Calculated properties

r2SCAN meta-GGA run on TiMnIrSn [F-43m] finished: E_f = -0.43 eV/atom
r²SCAN+rVV10 run on Nb3SeBr7 [P3m1] finished: E_f = -1.16 eV/atom
r2SCAN meta-GGA run on TaNb2Ge6 [C222] finished: E_f = -0.28 eV/atom
r2SCAN meta-GGA run on Sn2AgBa [Cmcm] finished: E_f = -0.53 eV/atom
r2SCAN meta-GGA run on Cu5Lu3Tl2S8 [Cm] finished: E_f = -1.18 eV/atom
r2SCAN meta-GGA run on Bi4Rh4Nb3Li [I-42m] finished: E_f = -0.40 eV/atom
r2SCAN meta-GGA run on Y11Rh4Zn9 [Cmmm] finished: E_f = -0.55 eV/atom
r2SCAN meta-GGA run on GaNi3LaB [P6/mmm] finished: E_f = -0.49 eV/atom
r2SCAN meta-GGA run on Ca2PdCu3As4 [P-4m2] finished: E_f = -0.61 eV/atom
r2SCAN meta-GGA run on Ir3NiCa2 [R-3m] finished: E_f = -0.48 eV/atom
r²SCAN+rVV10 run on AsSe [Pmma] finished: E_f = -0.01 eV/atom; vs lab value: As4Se4 (monoclinic, P21/c): formation enthalpy -154 kJ/mol (298.15 K)
r2SCAN meta-GGA run on Au3Y4Si [Pmm2] finished: E_f = -0.91 eV/atom
r2SCAN meta-GGA run on Pr21Fe8C12Bi7 [Fm-3m] finished: E_f = -0.59 eV/atom
r²SCAN+rVV10 run on Sr2Ca3Sb4 [P21/c] finished: E_f = -1.24 eV/atom
r²SCAN+rVV10 run on Cu2Bi2LaO4Se2 [I4/mmm] finished: E_f = -1.53 eV/atom
r²SCAN+rVV10 run on CsBePuS3 [P21/m] finished: E_f = -1.66 eV/atom
r²SCAN+rVV10 run on BiYTl2S4 [P2/m] finished: E_f = -1.12 eV/atom
r²SCAN+rVV10 run on Rb2GeO2Se [C2/m] finished: E_f = -1.62 eV/atom
r2SCAN meta-GGA run on LiYCl4 [I41/a] finished: E_f = -2.43 eV/atom
r2SCAN meta-GGA run on CsPuBS4 [P-1] finished: E_f = -1.35 eV/atom
r2SCAN meta-GGA run on Cr2ErTlO8 [P-3m1] finished: E_f = -2.23 eV/atom
r2SCAN meta-GGA run on MoNb2Ti3 [P21/m] finished: E_f = -0.03 eV/atom
r²SCAN+U run on Ti2LiO4 [C2/m] finished: E_f = -3.03 eV/atom
r²SCAN+rVV10 run on BiPr3Rb4S8 [R-3m] finished: E_f = -1.82 eV/atom